Calculated properties

Crystal, Symmetry, Functional, Result
Mn₃TiP₄O₁₆, "Pm, #6", r²SCAN+U, gap slope with pressure -40.1 meV/GPa; calculated gap slope with log volume 1.91 eV; calculated least direct gap slope with log volume 2.17 eV; log moment slope with log volume 0.12; hydrostatic bulk modulus 47.5 GPa
yttrium oxyorthogermanate, "P2₁/c, #14", DFT-r2SCAN, gap slope with pressure 33.0 meV/GPa; calculated gap slope with log volume -3.76 eV; calculated least direct gap slope with log volume -2.47 eV; hydrostatic bulk modulus 114 GPa
Ag2PtF6, R-3, r²SCAN+rVV10, gap slope with pressure -65.8 meV/GPa; calculated gap slope with log volume 2.40 eV; calculated least direct gap slope with log volume 1.89 eV; hydrostatic bulk modulus 36.5 GPa
NiSrF₆, "R3̄, #148", r²SCAN+U, gap slope with pressure -3.6 meV/GPa; calculated gap slope with log volume 0.11 eV; calculated least direct gap slope with log volume 0.10 eV; hydrostatic bulk modulus 29.5 GPa
vanadium(IV) sulfide, "R3m, #160", r²SCAN+rVV10, gap slope with pressure -100 meV/GPa; calculated gap slope with log volume 3.46 eV; calculated least direct gap slope with log volume -0.67 eV; log moment slope with log volume 0.39; hydrostatic bulk modulus 34.6 GPa
half-Heusler LuNiBi, F-43m, DFT-r2SCAN, gap slope with pressure 2.9 meV/GPa; calculated gap slope with log volume -0.27 eV; calculated least direct gap slope with log volume -8.61 eV; hydrostatic bulk modulus 93.3 GPa
C₇H₁₁N₃O₅, "P2₁, #4", r²SCAN+rVV10, gap slope with pressure -69.3 meV/GPa; calculated gap slope with log volume 1.07 eV; calculated least direct gap slope with log volume 0.77 eV; hydrostatic bulk modulus 15.4 GPa
AlCa₂SbO₆, "P2₁/c, #14", DFT-r2SCAN, gap slope with pressure 61.7 meV/GPa; calculated gap slope with log volume -11.3 eV; calculated least direct gap slope with log volume -11.7 eV; hydrostatic bulk modulus 183 GPa